formula; symmetry; system; method; E_vac − E_F [eV]
Zr5BBi3 (0001); P63/mcm, No. 193; -; r²SCAN; 3.32
IrPmSi2 (101); Cmcm, No. 63; -; r²SCAN; 4.19
Fe3TmSi2 (101); Pmmn, No. 59; -; r²SCAN; 3.49
W11Al4; P-1; (032) surface; r²SCAN; 5.00
FeGe; C2/m; (010) surface; r²SCAN; 4.80
Cd2Ti4N (100); Fd-3m, No. 227; -; r²SCAN; 3.86
Ti8Al7CuN16 (10-3); P-1, No. 2; -; GGA-PBEsol; 3.10
GaNiHf4 (101); P4/mcc, No. 124; -; r²SCAN; 3.74
PdHfSi (210); Pnma, No. 62; -; r²SCAN; 4.37
Ca8N5 (100); F-43m, No. 216; -; r2SCAN+rVV10; 2.66
Zr24P8H (10-1); P2, No. 3; -; r2SCAN+rVV10; 3.15
SrNi2Al9; P6/mmm; (20-21) surface, no spin; r²SCAN; 4.09
SnPt2Y (10-16); P63/mmc, No. 194; -; r²SCAN; 3.55
Sn2La (151); Cmmm, No. 65; -; r²SCAN; 3.33
Hf3CaN4 (01-18); R-3m, No. 166; -; r²SCAN; 1.78
WNb3 (111); Fm-3m, No. 225; -; r²SCAN; 3.83
Ti2N (001); Cmcm, No. 63; -; r²SCAN; 3.66
Ir2Si (013); Pnma, No. 62; -; LDA; 5.47
TmNiGe3; Cmmm; (131) surface, no spin; r²SCAN; 4.14
TaBa2S4 (001); I4/mmm, No. 139; -; r2SCAN+rVV10; 2.84
GaHfPd2 (10-10); P63/mmc, No. 194; -; r²SCAN; 4.08
CeIrSi; P213; (201) surface; r²SCAN; 3.59
Zr6CN2; C2/m; (110) surface; r²SCAN; 3.04
Hf2TcGa2; P4/mbm; (110) surface; r²SCAN; 3.90
BaAuAs; P63/mmc; (10-12) surface; r²SCAN; 3.09
RhZrGe (101); Pnma, No. 62; -; r²SCAN; 3.74
Pt2Mo (013); Immm, No. 71; -; r²SCAN; 5.06
Ti6CO2; P-31m; (11-21) surface; r²SCAN; 3.72
Pt3CoSi8 (100); Pm-3m, No. 221; spin-paired calculation; LDA; 5.11
AlSc3N2 (10-10); P63/mmc, No. 194; -; r2SCAN+rVV10; 3.14
IrNiMg (101); Imma, No. 74; -; r²SCAN; 3.28
CuZrSi (101); Pnma, No. 62; -; r²SCAN; 3.47